Simulation summary

Formula; System; Method; Remark; Result
an O vacancy with added N near the interface of amorphous HfO2 on amorphous SiO2 (model 2); 1.0 Å into the amorphous HfO2 from interface 1; r2SCAN; "one site in one model; a lower structure may be missing; not checked against measurements"; "ΔE of the passivation reaction with N2 molecules as reference, E_F = midgap of a-HfO2 (ΔE < 0 exothermic) -0.66 eV; energy of reaction for passivation from NH3 with 3/2 H2 given off, Fermi energy at midgap of amorphous HfO2 (negative = exothermic) 0.33 eV"
an O vacancy with added N near the interface of amorphous HfO2 on amorphous InGa3Zn2O8; 5.8 Å into the amorphous HfO2 from interface 1; HISS; "one site in one model; a lower structure may be missing; includes a wider rearrangement of the stack; not checked against measurements"; "ΔE of the passivation reaction with N2 molecules as reference, E_F = midgap of a-InGa3Zn2O8 (ΔE < 0 exothermic) 0.43 eV; energy of reaction for passivation from NH3 with 3/2 H2 given off, Fermi energy at midgap of amorphous InGa3Zn2O8 (negative = exothermic) 1.65 eV"